DFT results

an O vacancy near the interface of amorphous La2O3 on amorphous SiO2, 3.3 Å into the amorphous SiO2 from interface 2, at a site bonded to 2 Si
functional: TASK
remark: one site in one model; shallow levels aren't counted; a nearby site is lower; a lower state of another sort isn't counted
stable charge state q at E_F = E_V (amorphous La2O3): 2 e
q at E_F = E_CBM of amorphous La2O3: 0.00 e